r2SCAN gives SnSeO in P3_1 (+0.5% biaxial strain in the (0001) plane) an ε⊥ (normal to the (0001) plane) of -0.334 %.
r2SCAN predicts that Hf2In2C in R-3m (-1.5% biaxial strain in the (0001) plane) has an ε⊥ (normal to the (0001) plane) of 0.601 %.
PBEsol gives B2PAs in P3m1 (-2.4% biaxial strain in the (0001) plane) an ε⊥ (normal to the (0001) plane) of 0.372 %.
r2SCAN predicts that ZrSiC2 in P3m1 (+1.5% biaxial strain in the (0001) plane) has an ε⊥ (normal to the (0001) plane) of -1.120 %.
HSE06 predicts that ordered In0.25Al0.75Sb0.5As0.5 in R3m (-0.75% biaxial strain in the (0001) plane) has an ε⊥ (normal to the (0001) plane) of 0.419 %.
r2SCAN gives Hg7Se5Te2 in R3m (-0.75% biaxial strain in the (0001) plane) an ε⊥ (normal to the (0001) plane) of 0.667 %.
HSE06 predicts that Pb3CdTe4 in R-3m (+2.4% biaxial strain in the (0001) plane) has an ε⊥ (normal to the (0001) plane) of -2.513 %.
r2SCAN predicts that LiYbAg2Sb2 in P-3m1 (+1.5% biaxial strain in the (0001) plane) has an ε⊥ (normal to the (0001) plane) of -1.291 %.
r2SCAN gives Pb4SrTe5 in R-3m (-1.6% biaxial strain in the (0001) plane) an ε⊥ (normal to the (0001) plane) of 1.612 %.
r2SCAN gives ordered Cd0.25Zn0.75O in R-3m (+1% biaxial strain in the (0001) plane) an ε⊥ (normal to the (0001) plane) of -0.823 %.
HSE06 predicts that Mg6SeS2Te3 in P31m (+1% biaxial strain in the (0001) plane) has an ε⊥ (normal to the (0001) plane) of -0.876 %.
r2SCAN predicts that PtNi7 in P-6m2 (-1.2% biaxial strain in the (0001) plane) has an ε⊥ (normal to the (0001) plane) of 0.910 %.
r2SCAN+rVV10 predicts that Sn5Se6 in R-3m (+2% biaxial strain in the (0001) plane) has an ε⊥ (normal to the (0001) plane) of -2.502 %.
r2SCAN gives ordered Ta2V3Ge0.5Si0.5 in P-3m1 (+1% biaxial strain in the (0001) plane) an ε⊥ (normal to the (0001) plane) of -0.863 %.
r2SCAN predicts that VCo3 in P6_3/mmc (-3% biaxial strain in the (0001) plane) has an ε⊥ (normal to the (0001) plane) of 1.492 %.
HSE06 predicts that ordered Cs1.5Rb1.5Bi in P3m1 (-0.8% biaxial strain in the (0001) plane) has an ε⊥ (normal to the (0001) plane) of 0.310 %.